LAK on r²SCAN geometries run on a-In–Ga–Zn–O with cation ratio In:Ga:Zn = 3:1:1, O atom (bonded to 3 In and 1 Ga; 3.73 Å from the defect) at an O vacancy with one H 4.0 Å away (charge -1; as H on metal; the missing O was bonded to 2 In and 2 Zn; the metals nearest to the vacant site are Ga at 1.6 Å, In at 1.6 Å, Zn at 2.1 Å, Ga at 3.2 Å and Zn at 3.4 Å) (remark: such values missed their lab check; a learned potential made the glass; it may ionize in a larger cell; metals trap two of the electrons, and in HSE06 such forms are almost never as stable as charge +1) finished: ¹⁷O quadrupole coupling C_Q (eQV_zz/h) = 3.15 MHz
rev-vdW-DF2//r²SCAN+rVV10 run on LiF (100) surface, ligand transfer F* + SiI4 → I* + SiFI3, which hands I to a top Li atom (originally bonded to 5 F), cell area 1.18 nm² (remark: not checked against measurements; the product has a lower form) finished: E_rxn, isolated reactants to isolated products = 1.17 eV, energy change on desorption of the gaseous product = 0.73 eV
PBEsol ΔSCF on r²SCAN+rVV10 geometries run on bare Si(100), with buckled dimers (p(2×2)), C atom (bonded to 2 H, N and C; C-N 1.49 Å, C-C 1.52 Å; one of 2 alike) of intact adsorbed Zr(NEtMe)4, coverage 0.42 per nm² (remark: not checked against measurements; partly dissociated, with a bond stretched by over 18%) finished: ΔBE C 1s vs. C bonded to 2 H, N and C in Zr(NEtMe)4(g) = -0.01 eV
r²SCAN+rVV10//rev-vdW-DF2 run on TaCl5/Si-terminated TaSi2(10-12) with an Ta precoverage of 17.7 nm⁻², A = 1.53 nm² (remark: the same calculation in rev-vdW-DF2 missed its lab check on clean surfaces; the surface itself rearranges; an adsorbed state may be short-lived; it may split as it lands; the layer has a lower arrangement that the search missed) finished: chemisorption or physisorption energy (negative if bound) = -6.87 eV, adsorption energy difference from the bare surface (positive if weaker) = -5.01 eV
DD-PBE0 on HSE06 geometries run on bixbyite Y2O3, Zr substitutional on Y neighboring interstitial O, charge 0, spin 1/2, on the Y site with 6 O at a mean 2.28 Å, about C1 symmetry, nucleus: Zr with 7 O at 2.12 to 2.25 Å, part of the defect, 2.12 Å from the atom with the most spin (remark: this charge is never the stable one; the isotropic part is numerically unsure by about 3 MHz; the isotropic part lacks core polarization) finished: isotropic ⁹¹Zr HFCC = 15.0 MHz
HSE06-D3(BJ) on r²SCAN+rVV10 geometries run on one Cl atom on free-standing graphene with a single C vacancy whose 3 rim atoms are replaced by N (remark: barely checked against measurements) finished: binding energy at the most stable site (relative to the free atom, positive if bound) = 1.33 eV, energy relative to ½ Cl2, at its deepest site = -0.02 eV, energy relative to an adatom on the pristine sheet, at its deepest site = -0.65 eV
ωB97M-V//r²SCAN+rVV10 run on LaF3(0001), ligand transfer F* + AlCl(CH3)2 → CH3* + AlFCl(CH3), which hands CH3 to a top La atom (originally bonded to 9 F; already with 1 CH3 in place of as many F), 1.33 nm² cell (remark: not checked against measurements) finished: E_ads before reaction (negative = bound) = -1.89 eV, E(adsorbed products) − E(separated reactants) = -0.26 eV
r²SCAN ΔSCF on r²SCAN+rVV10 geometries run on bare Ge(100) in the p(2×2) buckled-dimer reconstruction, C atom (bonded to 3 H and C) of intact adsorbed Pt(MeCp)Me3, θ = 0.78 nm⁻² (remark: its lab check passed, but had no case like this; partly dissociated, with a bond stretched by over 18%; at best metastable, as a reacted form is lower) finished: C 1s BE (vs. E_vac of the adsorbate-free surface, one-point calibration to experiment) = 289.83 eV
rev-vdW-DF2 run on clean Rh(111), band of the in-plane vibration of H bonded to three Rh (the higher in wavenumber of 2 such; one mode per cell) at the reacting site before the step OMe* + H* → MeOH (earlier: MeOH dissociates at a bond to H), simulation cell of 1.0 nm² (remark: not checked against measurements) finished: IR band intensity per simulation cell (electric field along the surface normal) = 0.1 km/mol
HSE06 on r²SCAN geometries run on amorphous In-Ga-Zn oxide (In:Ga:Zn = 3:2:1), O atom (bonded to 2 In and 2 Zn at 1.98 to 2.35 Å), defect-free, quenched sample 3 (remark: such values missed their lab check; a learned potential made the glass) finished: ¹⁷O quadrupole coupling C_Q (eQV_zz/h) = -2.77 MHz
DFT-r2SCAN run on amorphous form of Ga2O3, O atom (bonded to 3 Ga; 3.00 Å from the defect) at interstitial H (charge -1; as H on metal; nearest metals Ga at 1.5 Å, Ga at 2.5 Å, Ga at 2.8 Å, Ga at 3.2 Å and Ga at 3.4 Å) (remark: such values missed their lab check; a learned potential made the glass; usually not the lowest form at this charge) finished: ¹⁷O quadrupole coupling C_Q (eQV_zz/h) = 3.42 MHz, asymmetry parameter η of the electric field gradient tensor = 0.77
optB88-vdW//rev-vdW-DF2 run on ZrCl adsorbed on Al-terminated D023-ZrAl3(110) (remark: the same calculation in rev-vdW-DF2 missed its lab check) finished: reaction energy of formation from solid zirconium, gaseous HCl and gaseous H2 = -2.12 eV
DFT-r2SCAN run on GaAs (F-43m), interstitial Cu at the Ga core of the Lomer edge dislocation, Burgers vector 1/2⟨110⟩, line along ⟨110⟩, glide plane (001), core structure: 5/7 ring, one defect per 16.0 Å of line (remark: this method missed its lab check in Si; the clean dislocation would itself be charged; includes the potential of a charged line, which depends on the cell; the crystal between the cell's cores is strongly sheared) finished: binding energy to the dislocation in charge state +1 (positive = attractive) = 0.88 eV
transition-state theory with Eckart tunneling on PBE0-D3(BJ)//ωB97X-D3(BJ) run on homogeneous gas reaction in which SnH(CH3)3 and SiH4 swap ligands to yield SnH2(CH3)2 and SiH3CH3 (remark: not checked against measurements) finished: log10 k at 100 °C (high-pressure limit, k in cm³ molecule⁻¹ s⁻¹) = -47.7, log10 k at 200 °C (high-pressure limit, k in cm³ molecule⁻¹ s⁻¹) = -40.4, log10 k at 300 °C (high-pressure limit, k in cm³ molecule⁻¹ s⁻¹) = -35.6, log10 k at 400 °C (high-pressure limit, k in cm³ molecule⁻¹ s⁻¹) = -32.2
HSE06 on r²SCAN+rVV10 geometries run on polar orthorhombic (Pca21) ZrO2, clamped to the polar phase's (011) plane at +2% biaxial strain, in its own lowest orientation (remark: not checked against measurements) finished: calculated band gap = 5.5 eV
DFT (LDA) run on perovskite phase of KNbO3, (111) film, in-plane biaxial strain of +2%, s.g. Cm, pseudocubic lattice vectors a ≤ b ≤ c (remark: not checked against measurements; the cell is polar, so this may be a frozen ferroelectric's response) finished: ionic polarization P_ion (nominal charges) = 24.7 μC/cm2